Computed values

Task: estimate the r²SCAN+U result for the (110) surface of NaCrSi2O6 [C2/c] (ending in O over CrO).
Answer: filled surface-state position with respect to the VB maximum 0.47 eV, lowest empty surface level below the bottom of the conduction band 0.34 eV and isotropic surface stress f (tensile positive) 0.6 N/m

Q: What does r²SCAN+rVV10 give for triclinic C30H28Co2N6O10(001) surface [P-1, No. 2] (outermost layer N, subsurface 2 H)?
A: The filled surface-state position with respect to the VB maximum is 0.11 eV, the lowest empty surface level below the bottom of the conduction band is 0.11 eV and the isotropic surface stress f (tensile positive) is 0.5 N/m.

Task: estimate the r2SCAN result for monoclinic Zn2SrF6(010) surface [C2/m, No. 12] (outermost layer Zn2SrF6, subsurface Zn2SrF6).
Answer: filled surface-state position with respect to the VB maximum 0.18 eV and isotropic surface stress f (tensile positive) 0.7 N/m

Task: estimate the r²SCAN+U result for triclinic Fe2B2O5(10-1) surface [P-1, No. 2] (outermost layer O, subsurface Fe, B and O).
Answer: filled surface-state position with respect to the VB maximum 0.12 eV, lowest empty surface level below the bottom of the conduction band 0.19 eV and isotropic surface stress f (tensile positive) 0.4 N/m

Q: What does r2SCAN give for hexagonal NiCN2(10-10) surface [P6_3/mmc, No. 194] (outermost layer CN2, subsurface 2 Ni)?
A: The filled surface-state position with respect to the VB maximum is 0.38 eV, the lowest empty surface level below the bottom of the conduction band is 0.13 eV and the isotropic surface stress f (tensile positive) is 0.8 N/m.

Q: What does r2SCAN give for rhombohedral Sr7HfB6O18(31-42) surface [R-3, No. 148] (outermost layer 2 O, subsurface O and BO)?
A: The filled surface-state position with respect to the VB maximum is 1.28 eV, the lowest empty surface level below the bottom of the conduction band is 0.63 eV and the isotropic surface stress f (tensile positive) is 0.6 N/m.

Q: What does r2SCAN give for orthorhombic CrMgO4(011) surface [Cmcm, No. 63] (outermost layer 4 O, subsurface Cr)?
A: The filled surface-state position with respect to the VB maximum is 0.62 eV and the isotropic surface stress f (tensile positive) is 0.3 N/m.

Q: What does r2SCAN give for ABW-type LiZnPO4·H2O(110) surface (outermost layer half a plane of Li2H4, subsurface O)?
A: The filled surface-state position with respect to the VB maximum is 0.35 eV and the isotropic surface stress f (tensile positive) is 0.0 N/m.

Task: estimate the r2SCAN result for orthorhombic AgB3O5(100) surface [Pna2_1, No. 33] (outermost layer O, subsurface O and B).
Answer: filled surface-state position with respect to the VB maximum 0.66 eV and isotropic surface stress f (tensile positive) 0.3 N/m

Task: estimate the r2SCAN result for tetragonal AlCuTeO6(110) surface [P4_2nm, No. 102] (outermost layer 3 O, subsurface Cu2Al2Te2O6).
Answer: filled surface-state position with respect to the VB maximum 0.24 eV, lowest empty surface level below the bottom of the conduction band 0.35 eV and isotropic surface stress f (tensile positive) 1.9 N/m

Q: What does r2SCAN give for the (10-17) surface of MgHfN2 [R-3m] (ending in half a plane of Mg over N)?
A: The filled surface-state position with respect to the VB maximum is 0.11 eV and the isotropic surface stress f (tensile positive) is 1.2 N/m.

Q: What does r2SCAN give for triclinic AuPtF6(100) surface [P-1, No. 2] (outermost layer half a plane of AuF2, subsurface F)?
A: The filled surface-state position with respect to the VB maximum is 0.24 eV, the lowest empty surface level below the bottom of the conduction band is 0.28 eV and the isotropic surface stress f (tensile positive) is -0.2 N/m.